Simulation summary

When trigonal CdMgSSe [P3m1, #156] is calculated with DFT-PBE, the lattice parameter a is 4.227 Å, the unit-cell edge length c is 6.832 Å, the calculated density is 3.891 g/cc, the mean nearest-neighbor separation is 2.523 Å, the shortest center-to-vertex distance in the Mg coordination polyhedron is 2.464 Å and the d_max from Mg to its first coordination shell is 2.583 Å.